Computed values

crystal & symmetry & functional & electronic density of states near the Fermi level (within about 0.2 eV) [states/eV per atom] \\
\hline
hexagonal Ga$_2$InLa$_6$ & P$\bar{6}$2m, no. 189 & r2SCAN+SOC & 0.807 \\